Simulation summary

At the HISS level, C substituting for O in α-Al₂O₃ (net spin moment: 0 μB for charge +6, 1 μB for charge +5, metastable defect configuration for charge +5) (remark: it has rearranged away from the named sites; one charge is never the lowest (negative U); the same atoms are lower as another defect; an unsure charge correction; such values missed their lab check) shows a vertical emission energy if radiative (electron capture at charge +6) of 4.06 eV, a vertical photoionization energy (electron release from charge +5) of 7.99 eV, a vertical emission energy if radiative (hole capture at charge +5) of 1.46 eV and a vertical photoionization energy (hole release from charge +6) of 5.38 eV.

At the HSE06 level, a defect pair of P substituting for C and the C self-interstitial in 4H-SiC (cubic-like C lattice site (k), N↑ − N↓ = 0 at charge +3 and 1 at charge +2 (moments in μB), local-minimum but not lowest-energy structure at charge +3) (remark: it has rearranged away from the named sites; the pair isn't bound at some charges; such energies were too low in their lab check) shows a vertical emission energy if radiative (electron capture at charge +3) of 2.00 eV and a vertical photoionization energy (hole release from charge +3) of 1.14 eV.

According to DD-r2SCAN, Ag substituting for Zr in monoclinic ZrO₂ [P2₁/c] (total magnetic moment 0 μB for q = -1 and 1 μB for q = -2) (remark: the host also self-traps holes; such values missed their lab check) has a vertical emission energy if radiative (hole capture at charge -2) of 1.14 eV and a vertical photoionization energy (hole release from charge -1) of 3.57 eV.

According to r2SCAN, Si on Al's site next to a vacancy of N in wurtzite AlN [P63mc] (net spin 0 μB at charge +2 and 1 μB at charge +1) (remark: the pair isn't bound at some charges; such energies were too low in their lab check) has a vertical emission energy if radiative (electron capture at charge +2) of 1.48 eV, a vertical photoionization energy (electron release from charge +1) of 3.24 eV, a vertical emission energy if radiative (hole capture at charge +1) of 1.67 eV and a vertical photoionization energy (hole release from charge +2) of 3.43 eV.

According to HISS, a defect pair of W substituting for Hf and an O vacancy defect in m-HfO₂ (4-coordinate O site, mean O–Hf bond length 2.20 Å, spin-only moments 2 μB (charge +2) and 1 μB (charge +1), charge +2 in a higher-lying local minimum) (remark: such values missed their lab check) has a vertical emission energy if radiative (electron capture at charge +2) of 1.61 eV and a vertical photoionization energy (electron release from charge +1) of 3.97 eV.

At the HISS level, a defect pair of Zn on a lattice site and a Cr interstitial defect in Si (total magnetic moment 3 μB for q = +1 and 4 μB for q = 0) (remark: such values missed their lab check) shows a vertical emission energy if radiative (electron capture at charge +1) of 0.81 eV, a vertical photoionization energy (electron release from charge 0) of 1.05 eV, a vertical emission energy if radiative (hole capture at charge 0) of 0.37 eV and a vertical photoionization energy (hole release from charge +1) of 0.61 eV.

At the DD-r2SCAN level, a defect pair of Al substituting for Si and C substituting for Si in quartz (SiO₂) [P3₂21] (total magnetic moment 2 μB for q = +1 and 1 μB for q = 0) (remark: such values missed their lab check) shows a vertical emission energy if radiative (electron capture at charge +1) of 6.58 eV, a vertical photoionization energy (electron release from charge 0) of 9.94 eV, a vertical emission energy if radiative (hole capture at charge 0) of 0.64 eV and a vertical photoionization energy (hole release from charge +1) of 4.00 eV.

At the DD-r2SCAN level, Hf on Y's site in cubic Y2O3 [Ia-3] (on the Y site with 6 O neighbours at a mean 2.28 Å, net spin 0 μB at charge +1 and 1 μB at charge 0, in a metastable form at charge +1) (remark: the host also self-traps holes; such values missed their lab check) shows a vertical emission energy if radiative (hole capture at charge 0) of 4.50 eV.

According to r2SCAN, a defect pair of In substituting for Ga and a Ga vacancy defect in GaN (total magnetic moment 3 μB for q = 0 and 2 μB for q = -1) (remark: the spin is unsure; such energies were too low in their lab check) has a vertical emission energy if radiative (electron capture at charge 0) of 1.05 eV, a vertical photoionization energy (electron release from charge -1) of 1.85 eV, a vertical emission energy if radiative (hole capture at charge -1) of 0.52 eV and a vertical photoionization energy (hole release from charge 0) of 1.32 eV.

According to DD-r2SCAN, a defect pair of Mg substituting for In and an In vacancy defect in bixbyite In₂O₃ [Ia3̄] (first In site 6-coordinate by O, mean 2.18 Å, second In site 6-coordinate by O, mean 2.19 Å, spin-only moments 4 μB (charge +2) and 3 μB (charge +1)) (remark: the same atoms are lower as another defect; such values missed their lab check) has a vertical emission energy if radiative (electron capture at charge +2) of 1.36 eV.